Simulation summary

According to rSCAN, rhombohedral Cu3TaSe3S (space group R3m) (remark: doubtful: it includes the strain energy of another functional's geometry) has a ΔE_mix vs. P-43m Cu3TaS4 and P-43m Cu3TaSe4 of -2.480 meV per atom.

According to PET-OMAD-S+D3(BJ) (machine-learned potential), orthorhombic Cu3TaSe2S2 (space group Cmm2) has a ΔE_mix vs. P-43m Cu3TaS4 and P-43m Cu3TaSe4 of -4.640 meV per atom.